Computed values

ordered Ga₀.₅Al₀.₅P₀.₂₅Sb₀.₅As₀.₂₅ in C2 / WC / excess enthalpy over a mechanical mixture of Fmm2 Ga₂Al₂PAs₃ and Fmm2 Ga₂Al₂PSb₃: 3.814 meV/atom